Simulation summary

Cs$_2$RbIr$_3$S$_6$ (space group Cm, #8)
functional: r²SCAN0
remark: doubtful: it includes the strain energy of another functional's geometry
energy relative to the composition-weighted average of CsIrS$_2$ and RbIrS$_2$ in their R3m forms: 3.686 meV per atom

SnC$_5$Si$_2$ (space group I$\bar{4}$, #82)
functional: HISS
computed energy band gap: 2.21 eV